First-principles data

## Mo2Zr [P63/mmc]
DFT-r2SCAN results
interband ε2 at 3 eV: 22
interband ε2 at 5 eV: 15